Computed values

We ran B3LYP-D4/C-PCM on the first transition state in the aqueous cleavage of the Si-N bond of Si(NH2)3-N(SiH3)2 (a cluster model of silicon nitride) by HF with HCl (3 further explicit waters, etchant at 1 mol/L, its parts already together, associative path; at this point: Si-O forms) and found that its interatomic distance r(Si-N) for the bond to the departing group is 1.695 angstrom, its magnitude of the imaginary wavenumber is 47 cm^-1, its d(Si–O) of the forming bond is 2.668 angstrom and its angle between the forming bond and the leaving-group bond is 85 degrees.
When the first transition state in the aqueous cleavage of the Si-N bond of Si(OSiH3)3-NHSiH3 (a cluster model of silicon oxynitride) by water (helped by H3PO4) (3 further explicit waters, etchant at 1 mol/L, associative path; at this point: Si-O forms) is calculated with B3LYP-D4/C-PCM, the interatomic distance r(Si-N) for the bond to the departing group is 1.866 angstrom, the magnitude of the imaginary wavenumber is 109 cm^-1, the d(Si–O) of the forming bond is 2.288 angstrom and the angle between the forming bond and the leaving-group bond is 178 degrees.